Calculated properties

AlNb₂Mo₃ (#10) by HSE06 hybrid DFT → density of electronic states g(E) within roughly 0.4 eV on either side of the Fermi level 0.617 states/eV per atom
PtSSe (#156) by rev-vdW-DF2 → atomic volume 19.9 A^3/atom
Cd₃Ga₃Sb₃Se₂S (#8) by MACE-MPA-0 (machine-learned potential) → polycrystalline transverse sound velocity 1.929 km/s, Debye temperature Θ_D from the average sound velocity 208.6 K
Cd₂AgAlTe₄ (#121) by MVS → m_h* (harmonic average over directions) 0.509 m₀
Nb2GaAl3 (R-3m), at 9 GPa by r2SCAN+SOC → density of electronic states g(E) within roughly 0.2 eV on either side of the Fermi level 0.511 states/eV per atom
ordered LiIn₀.₅Al₀.₅Se₀.₅S₁.₅ (#1) by HSE06 hybrid DFT → lowest zone-centre optic mode frequency (negative when imaginary) 91.03 cm-1
LaAgSb₂ (#129) by BLYP → atomic volume 29.4 A^3/atom
YScAg₄ (#12), biaxially strained by +0.5% in the (010) plane by HSE06 hybrid DFT → calculated energy gap 0.00 eV